Calculated properties

Y<sub>3</sub>Fe<sub>2</sub>Si<sub>3</sub> (space group Cmcm), (010) slab / r2SCAN / work function: 2.81 eV
Mg<sub>2</sub>CdSe<sub>3</sub> (space group Cc) / r2SCAN / bulk modulus: 50 GPa
Sn2Te3 (space group P-31m) / r2SCAN+rVV10 / density: 5.40 g/cm³ / energy above competing phases: 122 meV/atom / cohesive energy: 3.00 eV/atom / states at Fermi level: 0.00 per eV per atom
β-Na<sub>3</sub>AlF<sub>6</sub> (space group Immm) / AFQMC on cohesion (against r2SCAN) / correction by AFQMC to the cohesive energy: 0.03 eV per atom
VFeCoSi (space group F-43m) / r2SCAN / bulk modulus: 242 GPa
Ca3MnZr4F24 (space group Pm-3m) / r2SCAN / volume: 18.9 Å³/atom
Y<sub>2</sub>CoRu<sub>3</sub> (space group R-3m) / r2SCAN / volume: 17.1 Å³/atom
ordered Ba<sub>1.5</sub>Sr<sub>0.5</sub>MgSi<sub>2</sub>O<sub>7</sub> (space group Cm) / HSE06 / calculated least direct gap: 6.41 eV
Ga<sub>2</sub>Si<sub>2</sub>O<sub>7</sub> (space group C2/c) / r2SCAN / volume: 11.0 Å³/atom
Pr5Co19B6 (space group P6/mmm) / r2SCAN (remark: 4f levels left out) / calculated band gap: 0.00 eV
chalcopyrite ZnSiAs<sub>2</sub> / HSE06 / calculated least direct gap: 1.79 eV / density: 4.66 g/cm³ / energy above competing phases: -92 meV/atom [experimental value: smallest direct gap = 2.12 eV (chalcopyrite, 300 K, A transition, pseudodirect material), density = 4.7 g/cm³ (chalcopyrite)]
YZr<sub>3</sub>N<sub>4</sub> (space group Pm-3m) / r2SCAN / density: 6.90 g/cm³ / energy above competing phases: 51 meV/atom / cohesive energy: 6.96 eV/atom / states at Fermi level: 0.28 per eV per atom
LiGdBr (space group P-3m1) / r2SCAN+rVV10 / exfoliation energy: 14.3 meV/Å² / depth of a free layer's highest filled level below the vacuum's: 3.941 eV / net moment of a free layer: 0 μB per nm² / calculated excess of a free layer's band gap over the crystal's: 0.00 eV / step in the vacuum level across a free layer: 0.00 eV
MgGa<sub>2</sub>Te<sub>2</sub>S<sub>2</sub> (space group R-3m) / AFQMC on cohesion (with the RPA's size correction) / cohesive energy by AFQMC: 3.512 eV per atom / share of the cohesive energy that comes from correlation: 40 %
ZrTaN (space group P4/nmm) / isotropic Eliashberg theory in r2SCAN / superconducting temperature by isotropic Eliashberg theory in r2SCAN: 1.9 K
Sr<sub>3</sub>(AsO<sub>4</sub>)<sub>2</sub> (space group R-3m), (0001) slab / r2SCAN+rVV10 / ionization potential: 4.91 eV